formula; space group; method; mean imaginary dielectric constant ε₂ due to interband transitions at wavelengths of 800 to 2500 nm
Sc-Pt-Ga compound Sc2Pt9Ga; P4/mmm, tetragonal; r2SCAN meta-GGA; 33
SrMg2AuSn; I4mm; r2SCAN meta-GGA; 15
La-Pd-Zn compound LaPd7Zn5; Imm2, orthorhombic; r2SCAN meta-GGA; 43
LaCoAsN; P4/nmm; r2SCAN meta-GGA; 4.3
Y6Ge2PSe3; C2/m, monoclinic; r2SCAN meta-GGA; 4.3
ScCuAs2; P4/nmm; r2SCAN meta-GGA; 21
Ti-Hg compound TiHg; P4/mmm, tetragonal; r2SCAN meta-GGA; 20
Hf-Rh-Pd compound Hf5Rh6Pd; Immm, orthorhombic; r2SCAN meta-GGA; 31
ScCoIr2B (scandium cobalt iridium boride); P4/mmm, tetragonal; r2SCAN meta-GGA; 13
Hf-Ni-Ir compound HfNiIr; Cmcm, orthorhombic; r2SCAN meta-GGA; 29
Ba2NiAs3 (barium nickel arsenide); Fmmm, orthorhombic; r2SCAN+rVV10; 17
AgAu8Ga2; C2/m; r2SCAN meta-GGA; 66